DFT results

A neutral Sn vacancy in Sr2SnO4 [Pbam] (28-atom cell, from the pure elements) was studied in PET-OMat-S (machine-learned potential), where its defect formation energy equals 9.9 eV.
Neutral antisite Ta on the Nb sublattice (Ta_{Nb}) in Ta₄Nb₂C₃ [P31m] (27-atom cell, from the pure elements) was studied in PET-OMAD-S (machine-learned potential), where its defect formation energy equals -0.1 eV.
Neutral O at an interstitial site (Oᵢ) in La₂H₅ [I4₁/amd] (28-atom cell, H-rich) was studied in mBEEF (remark: doubtful: it includes the strain energy of another functional's geometry), where its defect formation energy equals -5.6 eV.
Within hybrid DFT (HSE06), a neutral Al-on-Ga antisite (site 1 of 2) in InGa3Al2P6 [C222] (24-atom cell, from the pure elements) (remark: doubtful: it includes the strain energy of another functional's geometry) is found to have a defect formation energy of -0.5 eV.
A neutral O vacancy (site 2 of 7) in Mg2CdZn4O7 [R3m] (42-atom cell, from the pure elements) was studied in hybrid DFT (HSE06), where its defect formation energy equals 4.1 eV.
The neutral B vacancy (V_{B}) in W₃B₂ [P4/mbm] (30-atom cell, W-rich) was studied in DFT (r2SCAN), where its defect formation energy equals 0.3 eV.
Within PET-OMAD-S (machine-learned potential), a neutral Cu-on-Ir antisite in Ir4Cu3O12 [Im-3] (38-atom cell, from the pure elements) is found to have a defect formation energy of 0.7 eV.
Within PET-OMat-S (machine-learned potential), neutral antisite Cu on the Ni sublattice (Cu_{Ni}) in NiCuAl₃ [R3m] (35-atom cell, from the pure elements) is found to have a defect formation energy of 0.6 eV.
Within r2SCAN+D3(BJ)-ATM, neutral antisite Sb on the In sublattice (Sb_{In}) (site 4 of 6) in ordered In₀.₇₅Al₀.₂₅P₀.₈₇₅Sb₀.₁₂₅ [R3m] (48-atom cell, from the pure elements) is found to have a defect formation energy of 1.5 eV.
The neutral P vacancy (V_{P}) in Ba₄GeP [Fddd] (24-atom cell, from the pure elements) was studied in DFT (r2SCAN) (remark: doubtful: it includes the strain energy of another functional's geometry), where its defect formation energy equals 3.6 eV.
Within DFT-PBEsol, the neutral Hf vacancy (V_{Hf}) in a sheet of HfSeHBr (36-atom cell, from the pure elements) is found to have a defect formation energy of 7.2 eV.
Within hybrid DFT (HSE06), a neutral C interstitial in TiIn3 [I4/mmm] (36-atom cell, Ti-rich) (remark: doubtful: it includes the strain energy of another functional's geometry) is found to have a defect formation energy of 1.2 eV.
Within N12, a neutral Ru vacancy (site 4 of 4) in Ru6CoCuAl8 [P4/mmm] (32-atom cell, from the pure elements) is found to have a defect formation energy of 1.4 eV.
Neutral antisite Ga on the Mg sublattice (Ga_{Mg}) in MgV₄GaC₂ [P6̄m2] (32-atom cell, from the pure elements) was studied in DFT-PBEsol, where its defect formation energy equals -1.3 eV.
Within DFT (r2SCAN), the neutral Ti vacancy (V_{Ti}) (site 3 of 3) in Ti₃S₅Te [P3m1] (36-atom cell, from the pure elements) (remark: doubtful: it includes the strain energy of another functional's geometry) is found to have a defect formation energy of 4.3 eV.
Within MACE-MPA-0 (machine-learned potential), neutral antisite Pt on the Si sublattice (Pt_{Si}) (site 2 of 3) in La₂Pt₃SnSi₄ [P4̄m2] (30-atom cell, from the pure elements) is found to have a defect formation energy of 0.9 eV.
A neutral Na vacancy in Na2CrO4 [I-42m] (28-atom cell, from the pure elements) was studied in DFT (LDA) (remark: doubtful: it includes the strain energy of another functional's geometry), where its defect formation energy equals 5.1 eV.
The neutral Ge vacancy (V_{Ge}) (site 1 of 4) in Ge₂Si₅ [Cm] (42-atom cell, Si-rich) was studied in DFT (LDA) (remark: doubtful: it includes the strain energy of another functional's geometry), where its defect formation energy equals 3.1 eV.
A neutral Sr vacancy in Ba3SrMg8 [R3m] (48-atom cell, from the pure elements) was studied in MS-PBEl (remark: doubtful: it includes the strain energy of another functional's geometry), where its defect formation energy equals 1.5 eV.
A neutral Y vacancy in YAg [Pm-3m] (32-atom cell, Ag-rich) was studied in DFT-PBEsol, where its defect formation energy equals 1.5 eV.
Within DFT-PBEsol, the neutral La vacancy (V_{La}) (site 1 of 2) in cubic lanthanum sesquioxide [Ia3̄] (40-atom cell, La-rich) is found to have a defect formation energy of 13.1 eV.
The neutral Se vacancy (V_{Se}) (site 3 of 3) in ordered Hf₀.₅Zr₀.₅S₁.₂₅Se₀.₇₅ [Pm] (24-atom cell, from the pure elements) was studied in HSE06+D3(BJ) (remark: doubtful: it includes the strain energy of another functional's geometry), where its defect formation energy equals 4.1 eV.
Within hybrid DFT (HSE06), the neutral Se vacancy (V_{Se}) in a sheet of ordered LaSe₀.₅S₀.₅Te₂ (32-atom cell, from the pure elements) (remark: doubtful: it includes the strain energy of another functional's geometry) is found to have a defect formation energy of 4.0 eV.
Within SevenNet-0 (machine-learned potential), the neutral Al vacancy (V_{Al}) (site 6 of 7) in Al₇P₃As₄ [P1] (28-atom cell, from the pure elements) is found to have a defect formation energy of 2.8 eV.